Calculated properties

compound; space group; method; remark; ΔH_mix relative to Pb3SSeTe (I4mm) and Sn3SSeTe (I4mm) [meV per atom]
SnPb2SSeTe; Amm2; DFT-HSE06; doubtful: the cell and its end members may not have kept one structure; -1.752